Formula; Symmetry; Case; Method; Remark; Result
HfO2; Pca21, no. 29; complex formed by scandium at the hafnium position and nitrogen at the oxygen position, charge 0, at a 3-fold site of O, C1 symmetry, local vibrational mode: the only one, mainly a stretch of O-N; PBEsol at r2SCAN's lattice; "its lab check passed, but had no case like this; may lie within the host's longitudinal optical band"; harmonic wavenumber 818 cm-1
Ce-doped MgZnO2 (Pmc2₁), 6.25% Ce_Zn, 1.3×10²¹ cm⁻³; -; ordered alloy supercell, periodic charge-neutral doping, pristine r2SCAN lattice constants, SOC not included; LAK on r2SCAN geometries; not checked against measurements; "mean energy of the minority-spin Ce f level in the conduction band (above the valence band edge) 5.67 eV; bottom of the minority-spin Ce f level in the conduction band (above the valence band edge) 4.85 eV; top of the minority-spin Ce f level in the conduction band (above the valence band edge) 6.88 eV; filling of the minority-spin Ce f level in the conduction band 0.0 %; share on Ce of the minority-spin Ce f level in the conduction band 80 %"
the second intermediate in the aqueous cleavage of the Si-N bond of Si(OSiH3)(NH2)2-NHSiH3 (a cluster model of silicon oxynitride) by HF with HCl; -; "3 further explicit waters, etchant at 1 mol/L, its parts already together, associative path; at this point: adduct"; ωB97M-V/SMD//B3LYP-D4; -; "Si-N Wiberg bond order (bond to the leaving group) 0.67; intrinsic atomic orbital charge on the central Si 1.79 e; intrinsic atomic orbital charge on the leaving N -1.20 e; Si-F Wiberg bond order (new bond) 0.50"
polar Pca2₁ HfO2 with cation-site fractions of 6.25% Al and 6.25% V; -; stress-free, one Hf28Al2V2O64 SQS, most favourable unconstrained ferroelectric reversal path identified in a cell of 32 f.u.; r2SCAN+rVV10; -; "volume per cation site (at the transition state) 33.32 Å³; computed band gap (at the transition state) 2.50 eV"
bare C54-TiSi2(001); -; "C atom (in C3H8N; bonded to 2 H, N and C) of reacted Ti(NEtMe)4 (split into C9H24N3Ti (on Si and Ti) and C3H8N (on Ti)), coverage 0.64 per nm²"; r2SCAN ΔSCF on r2SCAN+rVV10 geometries; "its lab check passed, but had no case like this; the thin slab distorts; the surface is metastable, as it has a lower form; other products may be lower"; core-level C 1s binding energy (from the Fermi level, calibrated to one measured line) 285.50 eV
bare MgO(100); -; "C atom (bonded to 3 H and C; one of 3 alike) of intact adsorbed AlEt3, coverage 0.71 per nm²"; r2SCAN ΔSCF on r2SCAN+rVV10 geometries; not checked against measurements; "core-level C 1s binding-energy shift (relative to C bonded to 3 H and C in gaseous AlEt3) -1.41 eV; initial-state part of the C 1s shift (relative to C bonded to 3 H and C in gaseous AlEt3) -0.54 eV; final-state (screening) part of the C 1s shift (relative to C bonded to 3 H and C in gaseous AlEt3) -0.87 eV"
adsorbed SiHI2 on NiSi(111) (mixed Ni/Si termination, Cl precoverage 6.9 nm⁻²); -; periodic surface cell of 1.16 square nanometres; RPBE//rev-vdW-DF2; "the same calculation in rev-vdW-DF2 missed its lab check on clean surfaces; an adsorbed state may be short-lived"; change in adsorption energy from the clean surface (positive if weaker) 1.78 eV
Sc–N bond scission in Sc(OH)2(H2O)-NHSc(OH)2(H2O), a molecular model of ScN, via acidic hydrolysis with H3O⁺ in water; -; reactants plus 3 explicit H2O, etchant conc. 1 M, hydrolysis route; ωB97M-V/SMD//B3LYP-D4; "this method missed its lab check; includes the metal's uptake of water; the metal may hold too few waters; forms with a further bridge, which can be much lower, were left out"; "Gibbs energy of the reactant complex relative to the separated reactants (25 °C) -128.9 kJ/mol; Gibbs energy of the transition state relative to the separated reactants (Sc-N breaks and 2 H transfers, 25 °C) -73.4 kJ/mol; Gibbs energy of the product complex relative to the separated reactants (25 °C) -175.9 kJ/mol"
amorphous ternary oxide containing indium and zinc in a mole ratio of 1 to 5; -; O atom (bonded to 2 In and 2 Zn at 1.94 to 2.17 Å), defect-free quenched configuration #4; r2SCAN with semicore states; "such values missed their lab check; a learned potential made the glass"; quadrupole coupling C_Q of ¹⁷O -1.12 MHz
m-ZrO2; -; complex formed by nitrogen at the oxygen position and nitrogen at the oxygen position, minimum-energy configuration at every charge state; DD-r2SCAN; not checked against measurements; "relaxation volume (charge +4, Fermi level at the valence band top) 6.1 Å³; relaxation volume (charge +4, Fermi level at the conduction band bottom) 7.3 Å³; slope of the formation energy with tensile biaxial strain in the (001) plane (charge +4, Fermi level at the valence band top) -66 meV/%; slope of the formation energy with tensile strain under uniaxial stress along [100] (charge +4, Fermi level at the valence band top) 79 meV/%"
w-AlN; -; complex formed by titanium at the aluminum position and carbon at the nitrogen position, charge +1, spin 1/2, about C3v symmetry, nucleus: Al with 4 N at 1.89 to 1.90 Å, 4.32 Å from the atom with the most spin, mean of 6 alike; HSE06; -; "net spin on the atom (in its Voronoi cell) 0.002 electrons; net p spin on the atom (in its PAW sphere) 0.001 electrons; net d spin on the atom (in its PAW sphere) 0.001 electrons"
bare β-Si3N4(0001); -; "F atom (bonded to N; one of 3 alike) of intact adsorbed NF3, coverage 0.67 per nm²"; r2SCAN+rVV10; "the surface is metastable, as it has a lower form; at best metastable, as a reacted form is lower"; "bond length F-N 1.34 Å; height above the adsorbate-free surface's top heavy atom 1.8 Å"
transition state in the aqueous oxidation of the Si-Si bond of SiH-Si at a corner of a ten-atom cage cut from silicon and capped with H, as on a (111) face (a cluster model of silicon) by H2SO5; -; "3 further explicit waters, etchant at 1 mol/L, its parts already together, one-step oxidation; at this point: 2 Si-O bonds form, Si-Si breaks, O-O breaks and 2 H transfers"; ωB97M-V/SMD//B3LYP-D4; -; "Si-Si Wiberg bond order (bond to the leaving group) 0.77; intrinsic atomic orbital charge on the central Si 0.01 e; intrinsic atomic orbital charge on the leaving Si 0.55 e; Si-O Wiberg bond order (forming bond) 0.14"
interstitial H near the interface of SiO2 on relaxed Si0.25Ge0.75(001); -; 2.8 Å inside a-SiO2 from interface 2, coordinated by 1 Ge (q = +1) or 1 H (q = -1); TASK; "one site in one model; the defect moves or rebonds away from this site; the same calculation in HSE06 missed its lab check"; transition level above valence band of Si0.25Ge0.75 (0/-1) 0.23 eV
polar Pca2₁ ZrO2 with cation-site fractions of 3.12% Sr and 6.25% Ta; -; zero stress, single Zr29Ta2SrO64 SQS, homogeneous polarization switching via the tetragonal phase; HSE06 on r2SCAN+rVV10 geometries; not checked against measurements; switching barrier 38.6 meV per formula unit
HfSiO4; I41/amd, no. 141; cobalt at the hafnium position, spin-polarized, total moment 4 μB at charge state -1 and 3 μB at charge state -2; r²SCAN; "a real capture probably passes through an excited state; such barriers missed their lab check, and real ones can be far lower"; Marcus capture barrier (hole capture at charge -2) 0.50 eV